{"formula": "bare (-111) surface of monoclinic HfO2", "case": "C atom (bonded to 3 H and Si; one of 3 alike) of intact adsorbed SiHMe3, adsorbed at an areal density of 0.76/nm²", "xc": "r2SCAN on r2SCAN+rVV10 geometries", "Bader effective charge of carbon in the ground state [e]": -0.76, "QTAIM charge of C in the presence of the core hole, including the hole's charge [e]": -1.42, "adsorbate Bader electron gain in the core-hole state (overstates charge transfer)": 0.09, "range of initial-state C 1s core-level shifts among like atoms (max − min) [eV]": 0.31}
{"formula": "OH/H-terminated Ge(100)-(2×1) (one of each per dimer, all OH on the same side of the dimer row)", "case": "C atom (in C8H25HfN4; bonded to 3 H and N; C-N 1.48 Å; one of 4 alike) of reacted Hf(NMe2)4 (turned into C8H26HfN4O (with H2O from the slab, on Ge and O)), adsorbed at an areal density of 0.78/nm²", "xc": "r2SCAN on r2SCAN+rVV10 geometries", "remark": "other products may be lower", "Bader effective charge of carbon in the ground state [e]": 0.29, "QTAIM charge of C in the presence of the core hole, including the hole's charge [e]": -0.81, "adsorbate Bader electron gain in the core-hole state (overstates charge transfer)": 0.20, "range of initial-state C 1s core-level shifts among like atoms (max − min) [eV]": 0.29}
{"formula": "4H-silicon carbide", "sg": "#186", "case": "substitutional F on the C site complexed with substitutional As on the Si site, 4H polytype, charge +2, on the C site with 4 Si at 1.89 Å and the Si site with 4 C at 1.89 to 1.90 Å, atom: C with 3 Si at 1.88 to 1.89 Å and 1 As at 1.98 Å, 2.0 Å from the defect", "xc": "DFT (r2SCAN)", "ground-state partial charge on carbon from Bader analysis [e]": -2.28, "C Bader charge variation ΔQ with respect to the perfect lattice [e]": 0.45}
{"formula": "bare, unpassivated (10-10) AlN", "case": "C atom (in C5H2F5O2; bonded to H and 2 C, and to N of the surface) of reacted hexafluoroacetylacetone (enol) (split into C5H2F5O2 (on Al and N) and F (on Al)), adsorbed at an areal density of 1.08/nm²", "xc": "r2SCAN on r2SCAN+rVV10 geometries", "remark": "other products may be lower", "Bader effective charge of carbon in the ground state [e]": 0.34, "QTAIM charge of C in the presence of the core hole, including the hole's charge [e]": -0.69, "adsorbate Bader electron gain in the core-hole state (overstates charge transfer)": 0.68}
{"formula": "Ru(0001), with a quarter layer of O in hcp hollows (2×2)", "case": "C atom (bonded to 3 C) of intact adsorbed Pt(MeCp)Me3, coverage 0.99 per nm²", "xc": "r2SCAN on r2SCAN+rVV10 geometries", "remark": "partly dissociated, with a bond stretched by over 18%", "Bader effective charge of carbon in the ground state [e]": 0.01, "adsorbate Bader electron gain in the core-hole state (overstates charge transfer)": 0.84}
{"formula": "bare β-Si3N4(0001)", "case": "C atom (bonded to 3 H and N; C-N 1.49 Å; one of 6 alike) of intact adsorbed Ti(NMe2)4, coverage 0.67 per nm²", "xc": "r2SCAN on r2SCAN+rVV10 geometries", "remark": "the surface is metastable, as it has a lower form; at best metastable, as a reacted form is lower", "Bader effective charge of carbon in the ground state [e]": 0.14, "QTAIM charge of C in the presence of the core hole, including the hole's charge [e]": -0.87, "adsorbate Bader electron gain in the core-hole state (overstates charge transfer)": 0.19, "range of initial-state C 1s core-level shifts among like atoms (max − min) [eV]": 0.70}
{"formula": "F/a-Al2O3 at 7.2 F atoms nm⁻²", "case": "C atom (bonded to 3 C and Pt) of intact adsorbed Pt(MeCp)Me3, adsorbed at an areal density of 0.90/nm²", "xc": "r2SCAN on r2SCAN+rVV10 geometries", "remark": "one small patch, and a learned potential made the glass; the surface is metastable, as it has a lower form", "Bader effective charge of carbon in the ground state [e]": -0.05, "QTAIM charge of C in the presence of the core hole, including the hole's charge [e]": -1.18, "adsorbate Bader electron gain in the core-hole state (overstates charge transfer)": 0.07}
{"formula": "fluorinated (111)-oriented bixbyite Y2O3 surface with 3.1 μ-F per nm²", "case": "C atom (in C5H7O2; bonded to H and 2 C) of reacted acetylacetone (enol) (split into C5H7O2 (on Y) and H (on O)), adsorbed at an areal density of 0.52/nm²", "xc": "r2SCAN on r2SCAN+rVV10 geometries", "remark": "other products may be lower", "Bader effective charge of carbon in the ground state [e]": -0.05, "QTAIM charge of C in the presence of the core hole, including the hole's charge [e]": -1.25, "adsorbate Bader electron gain in the core-hole state (overstates charge transfer)": 0.13}
{"formula": "α-cristobalite SiO2(101) with 4.9 single silanols per nm²", "case": "C atom (in C6H16O4V; bonded to 3 H and C; one of 4 alike) of the adsorbed product of the step O-VO(OiPr)2* + H2O → O-V(OH)2(OiPr)2* (earlier: VO(OiPr)3 binds at O-H and loses OiPr as iPrOH), coverage 0.61 per nm²", "xc": "r2SCAN on r2SCAN+rVV10 geometries", "remark": "the product may have lower forms", "Bader effective charge of carbon in the ground state [e]": 0.03, "QTAIM charge of C in the presence of the core hole, including the hole's charge [e]": -1.10, "adsorbate Bader electron gain in the core-hole state (overstates charge transfer)": 0.07, "range of initial-state C 1s core-level shifts among like atoms (max − min) [eV]": 0.17}
{"formula": "rhodium silicide", "sg": "#62", "case": "interstitial C diffusion, highest saddle point on the [100] migration path, C adjacent to 3 Rh and 2 Si", "xc": "DFT (r2SCAN)", "QTAIM atomic charge q(C) [e]": -1.30, "QTAIM atomic basin volume of C [Å3]": 9.7}
{"formula": "uncovered, distorted (100) face of TaN in its cubic phase", "case": "C atom (in CH3; bonded to 3 H, and to Ta of the surface) of reacted CH3F (split into CH3 (on Ta) and F (on Ta)), adsorbed at an areal density of 0.65/nm²", "xc": "r2SCAN on r2SCAN+rVV10 geometries", "remark": "the thin slab distorts; the surface is metastable, as it has a lower form; other products may be lower", "Bader effective charge of carbon in the ground state [e]": -0.46, "QTAIM charge of C in the presence of the core hole, including the hole's charge [e]": -1.22, "adsorbate Bader electron gain in the core-hole state (overstates charge transfer)": 0.46}
{"formula": "bare wurtzite ZnO(10-10)", "case": "C atom (in C2H5S; bonded to 3 H and C) of reacted EtSH (split into C2H5S (on Zn) and H (on O)), coverage 0.75 per nm²", "xc": "r2SCAN on r2SCAN+rVV10 geometries", "remark": "other products may be lower", "Bader effective charge of carbon in the ground state [e]": -0.01, "QTAIM charge of C in the presence of the core hole, including the hole's charge [e]": -1.11, "adsorbate Bader electron gain in the core-hole state (overstates charge transfer)": 0.17}